First-principles data

formula  symmetry  case  functional  result
HfTa2TiO8  Cm, monoclinic  N_O center (site 4 of 8), substitution level 1/24  r²SCAN+SOC  electronic DOS in a window of about ±0.4 eV centered on the Fermi energy 0.201 states/eV per atom
Hf3Ti4CN6  R3m, rhombohedral  -  TM  electronic DOS in a window of about ±0.4 eV centered on the Fermi energy 0.355 states/eV per atom
MnHgSe2  P6_3/mmc, hexagonal  neutral V_Mn center, 32-atom simulation cell  DFT-PBEsol  electronic DOS in a window of about ±0.4 eV centered on the Fermi energy 0.461 states/eV per atom; spin polarisation near the Fermi level -14.11 %; total spin magnetic moment of the cell 17.87 Bohr magnetons; maximum spin magnetic moment on a single atom 2.662 Bohr magnetons
Mg3Ru  I4/mmm, tetragonal  neutral V_Ru center, 32-atom simulation cell  vdW-DF3-opt2  electronic DOS in a window of about ±0.4 eV centered on the Fermi energy 0.537 states/eV per atom
AuAg2GeSe4  I-4, tetragonal  Sb_Ag center (site 2 of 2), substitution level 1/8  DFT-r2SCAN  electronic DOS in a window of about ±0.4 eV centered on the Fermi energy 0.434 states/eV per atom
Pt8Te  I4/mmm, tetragonal  neutral V_Pt center (next to 10 Pt and 2 Te), 27-atom simulation cell  DFT-HSE06  electronic DOS in a window of about ±0.4 eV centered on the Fermi energy 0.664 states/eV per atom
CrAl2  Cmcm  -  r²SCAN+rVV10  electronic DOS in a window of about ±0.4 eV centered on the Fermi energy 0.315 states/eV per atom; maximum spin magnetic moment on a single atom 2.381 Bohr magnetons
Ba2MgAg3Sn4  C222, orthorhombic  Al_Sn center (site 1 of 3), substitution level 1/12  DFT-PBEsol  electronic DOS in a window of about ±0.4 eV centered on the Fermi energy 0.421 states/eV per atom